Simulation summary

Ru(0001)-p(2×2)-O (θ = 1/4, hcp sites), surface Ru atom (bonded to O and 9 Ru, and to Se of the adsorbate; 1.1 Å below the adsorbate-free surface's top heavy atom; one of 2 alike) beside reacted H2Se (split into HSe (on Ru) and H (on Ru)), surface concentration Γ = 0.99 nm⁻² by RPBE ΔSCF on r2SCAN+rVV10 geometries (remark: its lab check passed, but had no case like this; other products may be lower) => Fermi-referenced Ru 3d5/2 XPS binding energy calibrated to a single measured peak 280.01 eV, Ru 3d5/2 core-level shift with respect to the substrate line 0.02 eV
bare RuAl(110) surface, surface Ru atom (bonded to H, 6 Al and 4 Ru; level with the adsorbate-free surface's top heavy atom) beside reacted HCOOH (split into CHO2 (on Al and Ru) and H (on Ru)), surface concentration Γ = 1.00 nm⁻² by r2SCAN ΔSCF on r2SCAN+rVV10 geometries (remark: its lab check passed, but had no case like this; its calibration, in a metal, may not carry over; other products may be lower) => Fermi-referenced Ru 3d5/2 XPS binding energy calibrated to a single measured peak 278.60 eV